Formula; Space group; Theory; Cell volume per atom [Å³/atom]
Hf2Zr3S7Se3; Cm; r2SCAN+D3(BJ); 23.5
ordered NaAl0.75Ga0.25PH; #8; DFT-PBEsol; 17.1
Sc6AlGaO; #216; SCAN+rVV10; 18.7
Ti6CuRhPt4; #139; vdW-DF3-opt1; 14.7